Compound; Symmetry; Functional; Remark; Result
SrGdAu2Ga2; #164; MACE-MPA-0 (machine-learned potential); -; "elastic constant C44 24.63 GPa; Poisson's ratio (Hill average) 0.274; longitudinal speed of sound in a polycrystal 3.170 km/s; transverse speed of sound in a polycrystal 1.768 km/s; elastic Debye temperature 203.8 K"
BeSiP2; #122; PET-OMAD-S (machine-learned potential); -; "elastic constant C44 78.41 GPa; highest zone-centre vibration of the computed cell 601.4 cm⁻¹; Poisson's ratio (Hill average) 0.227; longitudinal speed of sound in a polycrystal 8.421 km/s; transverse speed of sound in a polycrystal 5.006 km/s; elastic Debye temperature 648.3 K"
Sc4YAl3N8; #160; PET-MAD-S 1.6 (machine-learned potential); -; "elastic constant C44 149.5 GPa; Poisson's ratio (Hill average) 0.207; longitudinal speed of sound in a polycrystal 9.528 km/s; transverse speed of sound in a polycrystal 5.793 km/s; elastic Debye temperature 869.4 K"
Ga7NP6; #119; PET-OMAD-S (machine-learned potential); -; "elastic constant C44 63.53 GPa; Poisson's ratio (Hill average) 0.260; Vickers hardness (empirical estimate) 7.491 GPa; longitudinal speed of sound in a polycrystal 5.911 km/s; transverse speed of sound in a polycrystal 3.365 km/s; elastic Debye temperature 420.1 K"
TaBrCl; #156; HSE06+D3(BJ); -; elastic constant C44 6.56 GPa
MnFe2Pt; R-3m; MACE-MPA-0 (machine-learned potential); not the ground state; "elastic constant C44 47.51 GPa; Poisson's ratio (Hill average) 0.302; longitudinal speed of sound in a polycrystal 4.434 km/s; transverse speed of sound in a polycrystal 2.360 km/s; elastic Debye temperature 334.9 K"
Nb2AgC; R-3m; SevenNet-0 (machine-learned potential); -; "elastic constant C44 36.98 GPa; Poisson's ratio (Hill average) 0.352; longitudinal speed of sound in a polycrystal 4.833 km/s; transverse speed of sound in a polycrystal 2.308 km/s; elastic Debye temperature 307.6 K"
Ti3RhNi2; #123; SevenNet-l3i5 (machine-learned potential); -; "elastic constant C44 36.57 GPa; Poisson's ratio (Hill average) 0.428"
CaHfCu4Al2; #187; MACE-MPA-0 (machine-learned potential); -; "elastic constant C44 41.98 GPa; Poisson's ratio (Hill average) 0.265; longitudinal speed of sound in a polycrystal 4.486 km/s; transverse speed of sound in a polycrystal 2.536 km/s; elastic Debye temperature 327.6 K"
Ga3Al2P3N2; R3m; PBEsol; -; "elastic constant C44 46.83 GPa; Poisson's ratio (Hill average) 0.284; Vickers hardness (empirical estimate) 8.049 GPa; longitudinal speed of sound in a polycrystal 6.732 km/s; transverse speed of sound in a polycrystal 3.696 km/s; elastic Debye temperature 483.4 K"
Sr2CaGaN3; #123; SevenNet-l3i5 (machine-learned potential); -; "elastic constant C44 34.02 GPa; Poisson's ratio (Hill average) 0.307; longitudinal speed of sound in a polycrystal 4.864 km/s; transverse speed of sound in a polycrystal 2.567 km/s; elastic Debye temperature 321.0 K"
ordered GaTe0.75Se0.25; #156; rVV10; -; "elastic constant C44 7.83 GPa; Poisson's ratio (Hill average) 0.272"
MgCdPd3Si; #160; MACE-MPA-0 (machine-learned potential); -; "elastic constant C44 36.79 GPa; Poisson's ratio (Hill average) 0.324; longitudinal speed of sound in a polycrystal 4.682 km/s; transverse speed of sound in a polycrystal 2.387 km/s; elastic Debye temperature 312.7 K"
TaTi2Mo5; #139; PET-OMat-S (machine-learned potential); -; "elastic constant C44 20.48 GPa; Poisson's ratio (Hill average) 0.416; longitudinal speed of sound in a polycrystal 5.038 km/s; transverse speed of sound in a polycrystal 1.915 km/s; elastic Debye temperature 256.4 K"
Ti2VZn; P4/mmm; MACE-MPA-0 (machine-learned potential); -; "elastic constant C44 55.82 GPa; Poisson's ratio (Hill average) 0.300; longitudinal speed of sound in a polycrystal 5.321 km/s; transverse speed of sound in a polycrystal 2.845 km/s; elastic Debye temperature 379.5 K"
LiBSiS4; #82; PET-OMAD-S (machine-learned potential); -; "elastic constant C44 30.83 GPa; Poisson's ratio (Hill average) 0.291; longitudinal speed of sound in a polycrystal 5.736 km/s; transverse speed of sound in a polycrystal 3.115 km/s; elastic Debye temperature 394.5 K"
MgSnBi2; #122; PBEsol; -; "elastic constant C44 15.15 GPa; Poisson's ratio (Hill average) 0.353; longitudinal speed of sound in a polycrystal 2.765 km/s; transverse speed of sound in a polycrystal 1.319 km/s; elastic Debye temperature 132.2 K"
ordered LaSc0.5In0.5N2; #123; PET-MAD-S 1.6 (machine-learned potential); -; "elastic constant C44 92.99 GPa; Poisson's ratio (Hill average) 0.248; longitudinal speed of sound in a polycrystal 6.223 km/s; transverse speed of sound in a polycrystal 3.604 km/s; elastic Debye temperature 477.2 K"
Mg2Ga; #129; MACE-MPA-0 (machine-learned potential); -; "elastic constant C44 16.29 GPa; Poisson's ratio (Hill average) 0.371"
MgYZn4; #191; MACE-MPA-0 (machine-learned potential); -; "elastic constant C44 28.19 GPa; Poisson's ratio (Hill average) 0.250; longitudinal speed of sound in a polycrystal 4.394 km/s; transverse speed of sound in a polycrystal 2.536 km/s; elastic Debye temperature 315.5 K"
TiV2CN2; P-3m1; PET-OMAD-S (machine-learned potential); -; "elastic constant C44 173.5 GPa; Poisson's ratio (Hill average) 0.258; longitudinal speed of sound in a polycrystal 8.967 km/s; transverse speed of sound in a polycrystal 5.119 km/s; elastic Debye temperature 818.9 K"
SrP2O6 (strontium metaphosphate); #162; PET-MAD-S 1.6 (machine-learned potential); -; "elastic constant C44 55.59 GPa; Poisson's ratio (Hill average) 0.261; longitudinal speed of sound in a polycrystal 8.081 km/s; transverse speed of sound in a polycrystal 4.595 km/s; elastic Debye temperature 685.7 K"
MgIr4Zn2Ga; #123; MACE-MPA-0 (machine-learned potential); -; "elastic constant C44 107.8 GPa; Poisson's ratio (Hill average) 0.300; longitudinal speed of sound in a polycrystal 4.625 km/s; transverse speed of sound in a polycrystal 2.471 km/s; elastic Debye temperature 339.2 K"
Ca2PtAu; P4/mmm; PET-OMat-S (machine-learned potential); -; "elastic constant C44 27.93 GPa; Poisson's ratio (Hill average) 0.323; longitudinal speed of sound in a polycrystal 3.216 km/s; transverse speed of sound in a polycrystal 1.646 km/s; elastic Debye temperature 193.5 K"